First-principles data

Compound  Symmetry  System  Theory  Mean distance to the nearest neighbour [Å]  Distance between the film's outermost nuclei [Å]  Shortest distance between two atoms [Å]
HfTaNbC3  Imm2  (010) surface, 4.5 Å film  r2SCAN  2.166  2.304  2.113